Crystal & Symmetry & System & Functional & Remark & Result \\
\hline
Mg1 Sn1 Sr1 (001) surface & Pnma, orthorhombic & 4.4 Å film & PBEsol+D3(BJ) & doubtful: it includes the strain energy of another functional's geometry & surface energy 1.00 J/m² \\
LaCrCl3F3 & Fmm2 & - & r2SCAN+rVV10 & - & energy of formation -2.87 eV per atom \\
Al1 W1 & - & (001) surface slab, about 12 Å thick ({100} on the underlying cubic axes), with Cu for the outermost Al & DFT (PBEsol) & - & mean distance to the nearest neighbour 2.663 Å; height between the outermost atoms 9.795 Å; distance from a replaced site to the nearest atom of the rest of the film 2.658 Å \\
MgHfZrAg & - & (110) film, about 9 Å thick & DFT-LDA & - & work function 4.00 eV \\
Ru5 Sc6 Sn1 (001) surface & Immm, orthorhombic & 20.3 Å film & HSE06 hybrid DFT & - & calculated band gap 0.00 eV \\
Zn2Cr3O8 & C2/m & (100) surface, 9.5 Å film & rMS-RPBEl & - & electron affinity 5.10 eV \\
double perovskite MgLa$_{2}$PtO$_{6}$ (010) surface & - & 11.3 Å film & DFT-LDA & doubtful: it includes the strain energy of another functional's geometry & surface energy 1.73 J/m² \\
As1 Cd1 Sb1 Sn1 (010) surface & Cc, monoclinic & 17.9 Å film & HSEsol & doubtful: it includes the strain energy of another functional's geometry & surface energy 0.53 J/m² \\
Al5 Cu4 Ru1 & Cm, monoclinic & - & r2SCAN meta-GGA & - & lattice constant a 12.15 Å; lattice constant b 4.075 Å; lattice constant c 6.715 Å \\
Al3B3As4Sb2 & P3m1 & Si substituting for As (site 2 of 4), 1 in 12 & r2SCAN meta-GGA & - & substitution energy 0.27 eV \\
Cd1 O1 Zn1 Zr4 & P$\bar{1}$, triclinic & - & HSE06 hybrid DFT & - & energy of formation -0.89 eV per atom \\
In3 Ru1 Y1 & Pm$\bar{3}$m, cubic & Pt at the Ru position, 1 in 6 & DFT-LDA & - & density of states within about 0.4 eV of the Fermi level 0.457 states/eV per atom \\
La1 Pb1 Pd1 & P31m, trigonal & Sn at the Pb position, 1 in 9 & r2SCAN meta-GGA & - & lattice constant a 7.836 Å; lattice constant c 4.216 Å; mean distance from the doped site to its 4 nearest neighbours 2.862 Å; change in volume per atom -0.426 % \\
Au1 Cl4 K1 & P2$_{1}$/c, monoclinic & - & HSE06 hybrid DFT & - & calculated band gap 2.89 eV \\
Br6 Li2 Pd1 & P$\bar{3}$1m, trigonal & neutral antisite Li on the Br sublattice, 27-atom cell & HSE06+D3(BJ) & - & calculated gap between filled and empty levels 1.206 eV \\
As2 Rb3 & C2/c, monoclinic & - & HSE06 hybrid DFT & doubtful: it includes the strain energy of another functional's geometry & energy of formation -0.35 eV per atom \\
Li1 P1 Sr1 & Pnma, orthorhombic & - & PET-OMAD-S (machine-learned potential) & - & shear modulus (Hill average) 28.94 GPa; Young's modulus (Hill average) 70.61 GPa; highest zone-centre vibration of the computed cell 373.4 cm⁻¹; Poisson's ratio (Hill average) 0.220; longitudinal speed of sound in a polycrystal 4.931 km/s; transverse speed of sound in a polycrystal 2.955 km/s \\
Mo4 Ni3 & Cmmm, orthorhombic & Cr at the Mo position (15-fold site), 1 in 16 & PET-OMat-S (machine-learned potential) & - & substitution energy 0.50 eV \\
Sr2Pt3AuSi4 & P-4m2 & Ga substituting for Au, 1 in 4 & DFT (PBEsol) & - & density of states within about 0.4 eV of the Fermi level 0.404 states/eV per atom \\
S2 Si1 & P2$_{1}$/c, monoclinic & - & HSEsol & - & hole mass (harmonic mean over directions) 1.392 m_e \\
Ir2 Ni1 Ru3 & P3m1, trigonal & - & SevenNet-l3i5 (machine-learned potential) & - & elastic constant C44 67.31 GPa; Poisson's ratio (Hill average) 0.364; longitudinal speed of sound in a polycrystal 5.064 km/s; transverse speed of sound in a polycrystal 2.341 km/s; elastic Debye temperature 325.7 K \\
1T-PtS$_{2}$ & - & Ca at the Pt position, 1 in 9 & SevenNet-l3i5 (machine-learned potential) & doubtful: it includes the strain energy of another functional's geometry & substitution energy -1.47 eV \\
As3 Au1 Ni4 Y2 & P$\bar{4}$m2, tetragonal & - & DFT (PBEsol) & - & density of states within about 0.4 eV of the Fermi level 0.612 states/eV per atom \\
N6 Ti4 V1 Zr1 & P1, triclinic & neutral N-site vacancy (next to 5 Ti and 1 V), 36-atom cell & r2SCAN meta-GGA & - & density of states within about 0.4 eV of the Fermi level 0.435 states/eV per atom \\
K4Sc2In2PO7 & P1 & middle pair & MACE-MPA-0 (machine-learned potential) & - & interaction energy of the pair (negative for attraction) -0.716 eV \\
Pd4Cu3Sn2 & C2/m & neutral Pd vacancy (next to 4 Cu, 4 Pd and 4 Sn), 36-atom cell, from the pure elements & DFT (PBEsol) & - & defect formation energy 1.25 eV \\
HfTaSnSe6 & P3m1 & V substituting for Ta, 1 in 4 & DFT-LDA & - & net spin moment of the cell 2.59 μB; largest spin moment on one atom 1.857 μB \\
Hf3Ti2Se8Te2 & - & sheet & HSE12s & - & ionization potential 5.22 eV \\
Mg2 Si1 (100) surface & P4/nmm, tetragonal & 10.3 Å film & DFT (PBEsol) & - & work function 3.82 eV \\
Ge1 Se3 Sn2 & P3m1, trigonal & neutral antisite Se on the Sn sublattice (site 2 of 2), 24-atom cell, from the pure elements & PET-OMat-S (machine-learned potential) & - & defect formation energy 1.74 eV \\
Se4 Si1 Y5 (100) surface & I4/m, tetragonal & 9.0 Å film & DFT (PBEsol) & - & work function 2.85 eV \\
Cd5 S1 Se3 Te1 (11$\bar{2}$0) surface & R3m, rhombohedral & 4.3 Å film & HSE06 hybrid DFT & - & electron affinity 3.44 eV \\